## MgZn3Cd2S4Se2 (P1, triclinic)
r²SCAN results
average electron effective mass: 0.18 m_0

## K4Cu2SbBi (Amm2, orthorhombic), substitutional mercury impurity at the copper site (Hg_Cu), 1 in 8
r2SCAN+rVV10+SOC results
remark: doubtful: it includes the strain energy of another functional's geometry
energy of substitution: -0.09 eV

## Nb6PtAl (Pm-3)
BEEF-vdW results
atomic volume: 17.5 A^3/atom

## Au2In (I4/mmm, tetragonal), substitutional nickel impurity at the gold site (Ni_Au), 1 in 18
r2SCAN+rVV10 results
energy of substitution: 0.59 eV